Simulation summary

Calculations on the reaction Si-C + H2O → Si-OH + H-C of one molecule with one Si-C bond in Si46N32C26H28 model of a-SiCN:H at 21 at% H (reaction product from one 1.92 Å bond picked for low TS energy, with 2 N and 2 C on the attacked Si and 1 H and 3 Si on the leaving C, whose other bonds made 84°, 111° and 113° with the reacting bond) with r²SCAN+rVV10 (remark: the glass is a bond-switching model) yield a r(Si_attacked–C_leaving) of 3.30 Å, a distance of the molecule's oxygen atom from the attacked silicon atom of 1.62 Å, an interatomic distance between the reacting molecule's O and the migrating H of 2.18 Å and a distance between the leaving C and the transferred H of 1.08 Å. Calculations on the reaction Si-C + H2O → Si-OH + H-C of one molecule with one Si-C bond in a-SiC:H with 42 at.% H (modeled as Si40C44H60) (at one 1.86 Å bond picked as typical, with the attacked Si bonded to 1 H and 3 C, and the leaving C to 4 Si at angles of 95°, 104° and 109° to the bond, in the product) with r²SCAN+rVV10 (remark: the glass is a bond-switching model) yield a r(Si_attacked–C_leaving) of 3.02 Å, a distance of the molecule's oxygen atom from the attacked silicon atom of 1.66 Å, an interatomic distance between the reacting molecule's O and the migrating H of 2.27 Å and a distance between the leaving C and the transferred H of 1.09 Å. With r²SCAN+rVV10, we obtain for the reaction Si-C + HCl → Si-Cl + H-C of one molecule with one Si-C bond in hydrogenated amorphous silicon carbonitride (SiCN:H) with 39% H (modelled as Si36N22C28H54) (at one 1.89 Å bond picked for a low transition state and for a low product, with the attacked Si bonded to 1 H, 1 N and 2 C, and the leaving C to 1 H and 3 Si at angles of 90°, 110° and 146° to the bond, in the product) (remark: the glass is a bond-switching model) a r(Si_attacked–C_leaving) of 3.84 Å, a distance of the molecule's chlorine atom from the attacked silicon atom of 2.09 Å, an interatomic distance between the reacting molecule's Cl and the migrating H of 3.87 Å and a distance between the leaving C and the transferred H of 1.10 Å. Calculations on the reaction Si-CH3 + H2 → Si-H + CH4 of one molecule with one Si-CH3 bond in OSG network (SiCOH) of composition Si27C18O45H54 with 1.5 silicon atoms per CH3 group (pre-reactive complex, single site picked for low TS energy, d(Si–C) = 1.84 Å, attacked Si coordination 3 O + 1 C, leaving C coordination 3 H + 1 Si, angles to the bond at C = 110°, 111°, 112°) with r²SCAN+rVV10 (remark: the glass is a bond-switching model) yield a r(Si_attacked–C_leaving) of 1.84 Å, a distance between the attacked Si and the attacking H of the molecule of 3.49 Å, a H(attacking)–H(transferred) distance of 0.75 Å and a distance between the leaving C and the transferred H of 4.04 Å. Calculations on the reaction Si-C + H2 → Si-H + H-C of one molecule with one Si-C bond in non-crystalline SiOCN with 11 atom % H (represented by Si40O40N18C10H14) (at one 1.83 Å bond picked as typical, with the attacked Si bonded to 1 O, 1 N and 2 C, and the leaving C to 4 Si at angles of 105°, 107° and 117° to the bond, in the product) with r²SCAN+rVV10 (remark: the glass is a bond-switching model) yield a r(Si_attacked–C_leaving) of 3.03 Å, a distance between the attacked Si and the attacking H of the molecule of 1.48 Å, a H(attacking)–H(transferred) distance of 3.57 Å and a distance between the leaving C and the transferred H of 1.08 Å. Calculations on the reaction Si-CH3 + NH3 → Si-NH2 + CH4 of one molecule with one Si-CH3 bond in amorphous organosilicate dielectric (SiCOH) averaging 0.33 methyl groups per silicon atom (simulated as Si30C10O55H30) (pre-reactive complex, single site picked for low TS energy, d(Si–C) = 1.84 Å, attacked Si coordination 3 O + 1 C, leaving C coordination 3 H + 1 Si, angles to the bond at C = 107°, 113°, 114°) with r²SCAN+rVV10 (remark: the glass is a bond-switching model) yield a r(Si_attacked–C_leaving) of 1.83 Å, a distance of the molecule's nitrogen atom from the attacked silicon atom of 3.28 Å, an interatomic distance between the reacting molecule's N and the migrating H of 1.02 Å and a distance between the leaving C and the transferred H of 4.12 Å. With r²SCAN+rVV10, we obtain for the reaction Si-C + H2O → Si-OH + H-C of one molecule with one Si-C bond in amorphous organosilicate dielectric (SiCOH) with a CH2 bridge fraction of 0.25 (model composition Si32C16O48H32) (at one 1.87 Å bond picked for a low product, with the attacked Si bonded to 2 O and 2 C, and the leaving C to 2 H and 2 Si at angles of 107°, 111° and 116° to the bond, in the product) (remark: the glass is a bond-switching model) a r(Si_attacked–C_leaving) of 3.54 Å, a distance of the molecule's oxygen atom from the attacked silicon atom of 1.63 Å, an interatomic distance between the reacting molecule's O and the migrating H of 2.47 Å and a distance between the leaving C and the transferred H of 1.09 Å.